Calculated properties

| formula | symmetry | system | functional | specific surface energy [J/m²] |
|---|---|---|---|---|
| Pb6Se5 | C2/m, #12 | (0 2 1) surface plane | r2SCAN+rVV10 | 0.4 |
| Sr2CaP2 | Pnma, #62 | (0 1 3) surface plane | r2SCAN | 0.6 |
| CdZn3Se4 | P-43m, #215 | (3 3 1) surface plane | r2SCAN | 0.5 |
| Ba3La2O6 | P-3m1, #164 | (01-13) surface plane | r2SCAN | 0.5 |
| Mg5ZnN4 | Pmmn | (021) surface | r2SCAN | 0.9 |
| LaCoAsH | P4/nmm, #129 | (0 0 1) surface plane | r2SCAN | 1.1 |
| Ta3O6N | Cm, #8 | (0 1 0) surface plane | r2SCAN | 1.1 |
| hollandite-type KAlTi3O8 | Cm, #8 | (1 0 0) surface plane | r2SCAN | 0.6 |
| ScInTe2 | R-3m, #166 | (10-17) surface plane | r2SCAN+rVV10 | 0.4 |
| Sc3ZnGa2 | P-3m1, #164 | (10-10) surface plane | r2SCAN | 1.4 |
| Y5Si3 | P63/mcm | (10-10) surface | r2SCAN | 1.4 |
| Hg27AsS26 | F-43m | (110) surface | r2SCAN | 0.2 |